carbon (Fd-3m), Ca_C center, charge -1, 1 unpaired electron, no free-carrier scattering, 1e20 defects/cm³ by HSE06 (partly with r²SCAN force constants) + T-matrix and Boltzmann transport (remark: the same calculation in r2SCAN missed its lab check on dopants that give free carriers; leaves out scattering by the defect's spin or reorientation; from a small supercell, whose images affect the defect strongly) => lattice thermal conductivity κ_L at 300 K for a boundary mean free path of 20 nm 61.1 W m-1 K-1, lattice thermal conductivity κ_L at 300 K for a boundary mean free path of 100 nm 157 W m-1 K-1, lattice thermal conductivity κ_L at 300 K for a boundary mean free path of 1000 nm 281 W m-1 K-1
beta-Si3N4 (P63/m), As on Si's site, charge -1, As relaxed off the site, like an interstitial beside a vacancy, no free-carrier scattering, 1e20 defects/cm³, averaged over directions by r²SCAN + T-matrix and Boltzmann transport (remark: this method missed its lab check on dopants that give free carriers; the defect's scattering is probably a little low; may not be converged in the phonon mesh; this method makes the pure crystal's conductivity far too high) => lattice thermal conductivity κ_L at 300 K including only the force-constant perturbation of the defect 107 W m-1 K-1
gallium phosphide, H_i center, charge +1, no free-carrier scattering, 1e20 defects/cm³ by PBEsol (partly with r²SCAN force constants) + T-matrix and Boltzmann transport (remark: the same calculation in r2SCAN missed its lab check on dopants that give free carriers; the defect's scattering is probably a little low; rough, as an atom is too loosely held to be harmonic) => lattice thermal conductivity κ_L at 300 K for a boundary mean free path of 20 nm 6.38 W m-1 K-1, lattice thermal conductivity κ_L at 300 K for a boundary mean free path of 100 nm 12.7 W m-1 K-1, lattice thermal conductivity κ_L at 300 K for a boundary mean free path of 1000 nm 19.8 W m-1 K-1
indium gallium zinc oxide (R3m), As_Ga center, ordered model, neutral, averaged over directions by r²SCAN + T-matrix and Boltzmann transport (remark: this method missed its lab check; the real, disordered material conducts heat much less well; rough, as an atom is too loosely held to be harmonic) => phonon thermal conductivity at 300 K and a defect density of 1 × 10¹⁷ cm⁻³ 24.7 W m-1 K-1, lattice thermal conductivity at 300 K for a defect concentration of 1 × 10¹⁸ cm⁻³ 24.5 W m-1 K-1, 300 K lattice thermal conductivity at a defect density of 1E19 cm-3 22.7 W m-1 K-1, phonon thermal conductivity at 300 K and a defect density of 1 × 10²⁰ cm⁻³ 16.8 W m-1 K-1, lattice thermal conductivity (LTC) with 1 × 10^21 defects/cm^3 at T = 300 K 8.64 W m-1 K-1
zincblende boron nitride, Cu_i center, charge -1, no free-carrier scattering by HSE06 (partly with r²SCAN force constants) + T-matrix and Boltzmann transport (remark: the same calculation in r2SCAN missed its lab check on dopants that give free carriers; the defect's scattering is probably a little low; rough, as it's largely extrapolated to long waves; from a small supercell, whose images affect the defect strongly) => lattice thermal conductivity (LTC) with 1 × 10^21 defects/cm^3 at T = 300 K 78.3 W m-1 K-1
magnesium oxide, C_O center, neutral, 2 unpaired electrons by r²SCAN + T-matrix and Boltzmann transport (remark: this method missed its lab check; leaves out scattering by the defect's spin or reorientation; the change in the bonds probably reaches beyond the atoms calculated) => phonon thermal conductivity at 300 K and a defect density of 1 × 10¹⁷ cm⁻³ 53.8 W m-1 K-1, lattice thermal conductivity at 300 K for a defect concentration of 1 × 10¹⁸ cm⁻³ 53.7 W m-1 K-1, 300 K lattice thermal conductivity at a defect density of 1E19 cm-3 52.6 W m-1 K-1, phonon thermal conductivity at 300 K and a defect density of 1 × 10²⁰ cm⁻³ 44.9 W m-1 K-1, lattice thermal conductivity (LTC) with 1 × 10^21 defects/cm^3 at T = 300 K 24.6 W m-1 K-1
3C-SiC (F-43m), V on C's site, charge +3, V relaxed off the site, like an interstitial beside a vacancy, no free-carrier scattering by HSE06 (partly with r²SCAN force constants) + T-matrix and Boltzmann transport (remark: the same calculation in r2SCAN missed its lab check on dopants that give free carriers; the defect's scattering is probably a little low; may not be converged in the phonon mesh) => phonon thermal conductivity at 300 K and a defect density of 1 × 10¹⁷ cm⁻³ 538 W m-1 K-1, lattice thermal conductivity at 300 K for a defect concentration of 1 × 10¹⁸ cm⁻³ 510 W m-1 K-1, 300 K lattice thermal conductivity at a defect density of 1E19 cm-3 373 W m-1 K-1, phonon thermal conductivity at 300 K and a defect density of 1 × 10²⁰ cm⁻³ 177 W m-1 K-1
α-alumina, Zr_Al center, charge +1, no free-carrier scattering, 1e20 defects/cm³, averaged over directions by HSE06 (partly with r²SCAN force constants) + T-matrix and Boltzmann transport (remark: the same calculation in r2SCAN missed its lab check on dopants that give free carriers) => lattice thermal conductivity κ_L at 300 K in the mass-only approximation for defect scattering 30.6 W m-1 K-1
rutile tin dioxide, Au_Sn center, charge +1, no free-carrier scattering, 1e20 defects/cm³, averaged over directions by PBEsol (partly with r²SCAN force constants) + T-matrix and Boltzmann transport (remark: the same calculation in r2SCAN missed its lab check on dopants that give free carriers; the defect's scattering is probably a little low) => lattice thermal conductivity κ_L at 300 K including only the force-constant perturbation of the defect 33.2 W m-1 K-1
bixbyite indium oxide, Ga_In center, S6-symmetric In site, neutral, 1e20 defects/cm³ by HSE06 (partly with r²SCAN force constants) + T-matrix and Boltzmann transport (remark: the same calculation in r2SCAN missed its lab check) => lattice thermal conductivity κ_L at 300 K for a boundary mean free path of 20 nm 3.72 W m-1 K-1, lattice thermal conductivity κ_L at 300 K for a boundary mean free path of 100 nm 6.11 W m-1 K-1, lattice thermal conductivity κ_L at 300 K for a boundary mean free path of 1000 nm 10.1 W m-1 K-1
indium arsenide, B_In center, neutral, 1e20 defects/cm³ by HSE06 (partly with r²SCAN force constants) + T-matrix and Boltzmann transport (remark: the same calculation in r2SCAN missed its lab check) => lattice thermal conductivity κ_L at 300 K for a boundary mean free path of 20 nm 2.72 W m-1 K-1, lattice thermal conductivity κ_L at 300 K for a boundary mean free path of 100 nm 5.48 W m-1 K-1, lattice thermal conductivity κ_L at 300 K for a boundary mean free path of 1000 nm 10.9 W m-1 K-1
wurtzite GaN (P63mc), interstitial B, charge +3, no free-carrier scattering, 1e20 defects/cm³, averaged over directions by HSE06 (partly with r²SCAN force constants) + T-matrix and Boltzmann transport (remark: the same calculation in r2SCAN missed its lab check on dopants that give free carriers; the defect's scattering is probably a little low; from a small supercell, whose images affect the defect strongly) => lattice thermal conductivity κ_L at 300 K for a boundary mean free path of 20 nm 13.6 W m-1 K-1, lattice thermal conductivity κ_L at 300 K for a boundary mean free path of 100 nm 24.4 W m-1 K-1, lattice thermal conductivity κ_L at 300 K for a boundary mean free path of 1000 nm 36.8 W m-1 K-1